Calculated properties

rhombohedral Al2YLaO6 [R32, no. 155] | optB88-vdW | calculated widest gap in the density of states around EF 4.534 eV | calculated energy gap between occupied and unoccupied states 4.534 eV
monoclinic Bi2Sb2Se3Te3 [Pm, no. 6], 2D form, 1 layer | PBE+D3(BJ) | average nearest-neighbor distance 2.903 Å | geometric thickness (center to center of the outermost atoms) 7.677 Å | a-axis lattice constant 4.175 Å | unit cell dimension b 7.195 Å
(11-20)-oriented trigonal Cd2SSe surface [P3m1, no. 156], 8.4 Å film | DFT-PBEsol | calculated energy gap 1.72 eV
rhombohedral NbTaLiNaO6 [R3, no. 146] | AM05 | orientationally averaged effective hole mass (harmonic average) 2.658 m_0 | E_mix (ref. NaLiNb2O6 and NaLiTa2O6, both R3) 1.713 meV/atom
Si4Ge3C [P-43m] | optB86b-vdW | electronic density of states near the Fermi level (within about 0.4 eV) 0.086 states/eV per atom
orthorhombic CoMnF4 [Cmm2, no. 35] | AM05 | largest local spin magnetic moment μ_spin 4.537 μ_B
hexagonal Ru3LaSi2 [P6/mmm, no. 191] | DFT-PBE (remark: doubtful: the average over energy may be far from the value at the Fermi level itself, and can even change the other way) | electronic density of states near the Fermi level (within about 0.4 eV) 0.857 states/eV per atom
Pt8GeSi3 [C2/m], Ga substituting for Si (site 1 of 2), 16.7% Ga | DFT-r2SCAN | a-axis lattice constant 8.192 Å | unit cell dimension b 11.34 Å | unit-cell parameter c 4.095 Å | average nearest-neighbor distance at the 8-coordinate dopant site 2.526 Å | change in average atomic volume 0.393 %
B2 MgSc [Pm-3m] | DFT (LDA) | calculated energy gap 0.00 eV
MoSi2-type AlCr2, Pb_Al, 1 in 9 | DFT (LDA) (remark: doubtful: it includes the strain energy of another functional's geometry) | substitution energy 2.44 eV
orthorhombic Ga2InAs3 [Imm2, no. 44] | DFT-PBE | atomic volume 25.6 Å³ per atom
α-Hg2MoO4 [C2/c], sheet, 1 layer | DFT (LDA) (remark: doubtful) | orientationally averaged effective hole mass (harmonic average) 0.978 m_0
trigonal CrMoW2N4 [P-3m1, no. 164], neutral V_W, 32-atom cell | DFT (LDA) (remark: doubtful) | electronic density of states near the Fermi level (within about 0.4 eV) 0.508 states/eV per atom | spin polarization near the Fermi level 2.74 % | largest local spin magnetic moment μ_spin 1.742 μ_B
monoclinic AlGa3In4N8 [Cm, no. 8], neutral Cu_i, 32-atom cell | PW91 | calculated widest gap in the density of states around EF 0.687 eV | calculated energy gap between occupied and unoccupied states 0.000 eV
orthorhombic GeSi5C2 [Pmm2, no. 25] | PBE+D3 | electronic density of states near the Fermi level (within about 0.4 eV) 0.088 states/eV per atom
rhombohedral copper aluminum telluride [R-3m, no. 166], Cd_Cu, 1 in 7 | SCAN (remark: doubtful: it includes the strain energy of another functional's geometry) | substitution energy -0.52 eV
rock-salt AlAs [Fm-3m], (110) surface, 13.0 Å film | DFT-PBEsol | work function Φ 4.76 eV
cubic manganese metal [Fm-3m, no. 225] | DFT (LDA) | electronic density of states near the Fermi level (within about 0.2 eV) 1.468 states/eV per atom | ⟨vF⟩ 4.145 10⁵ m/s
chalcopyrite CuInS2 [I-42d], (110) surface, 9.9 Å film | DFT-PBE | γ_surf 0.39 J m-2
monoclinic Hg2Cd3Te5 [Cm, no. 8], Bi_Cd (site 3 of 3), 1 in 9 | DFT-PBE (remark: doubtful) | net magnetic moment of the simulation cell (spin only) 0.287 μ_B | largest local spin magnetic moment μ_spin 0.040 μ_B
NbWSi4 [C2/m], (100) surface, 4.0 Å film | DFT-r2SCAN | electronic density of states near the Fermi level (within about 0.2 eV) 0.776 states/eV per atom
monoclinic Ti3GeO8 [P2/m, no. 10] | DFT-PBE | a-axis lattice constant 4.611 Å | unit cell dimension b 2.944 Å | unit-cell parameter c 9.230 Å
lonsdaleite (carbon), (10-10) surface plane, 4.3 Å film, hydrogen-capped | PBE+D3(BJ) | calculated minimum direct band gap 2.515 eV [observed: bulk C (diamond, Fd-3m): smallest direct gap 7.3 eV]
(11-20)-oriented rhombohedral ZnMgO2 surface [R-3m, no. 166], 9.0 Å film | SevenNet-l3i5+D3(BJ) (machine-learned potential) | γ_surf 2.12 J m-2